Calculated properties

rhombohedral ZrTaO3(BO3) (R3, No. 146) / r2SCAN, of the electrons alone, at long wavelengths / birefringence: 0.079 / refractive index: 2.065
trigonal Bi2O3 (bismuth trioxide) (P-3m1, No. 164) / r2SCAN, of the electrons alone, at long wavelengths / birefringence: 0.031 / refractive index: 2.770; vs measured: Bi2O3 (cubic): refractive index 2.42 (at 589 nm)
ThAg2As2 (P-3m1) / HSE06, of the electrons alone, at long wavelengths / birefringence: 0.186 / refractive index: 3.820
LiNbWO6 (R3) / HSE06, of the electrons alone, at long wavelengths / birefringence: 0.084 / refractive index: 2.160
tetragonal double perovskite Cs2AgAuCl6 / r2SCAN, of the electrons alone, at long wavelengths / birefringence: 1.406 / refractive index: 2.969
monoclinic YNbO4 (yttrium niobate) (P2/c, No. 13) / HSE06, of the electrons alone, at long wavelengths / birefringence: 0.079 / refractive index: 2.068
orthorhombic TaNCl2 (Imm2, No. 44) / r2SCAN, of the electrons alone, at long wavelengths / birefringence: 1.096 / refractive index: 2.526
monoclinic Sc(CN2)F (C2/c, No. 15) / HSE06, of the electrons alone, at long wavelengths / birefringence: 0.639 / refractive index: 1.819
brannerite-type zinc metavanadate / r2SCAN, of the electrons alone, at long wavelengths / birefringence: 0.312 / refractive index: 2.371
orthorhombic LiCa2ScSe4 (Cmmm, No. 65) / r2SCAN, of the electrons alone, at long wavelengths / birefringence: 0.151 / refractive index: 2.425
ZrTiS4 (P2/m) / r2SCAN, of the electrons alone, at long wavelengths / birefringence: 1.142 / refractive index: 3.320
triclinic RbB2F7 (P1, No. 1) / r2SCAN, of the electrons alone, at long wavelengths / birefringence: 0.016 / refractive index: 1.327